Simulation summary

r2SCAN meta-GGA gives Si2GeS6 in C2 (remark: doubtful: it includes the strain energy of another functional's geometry) an energy of mixing from SiS2 and GeS2 in the P3221 structure of -0.611 meV/atom. WC predicts that SiGe2S6 in C2 (remark: doubtful: it includes the strain energy of another functional's geometry) has an energy of mixing from SiS2 and GeS2 in the P3221 structure of -1.691 meV/atom.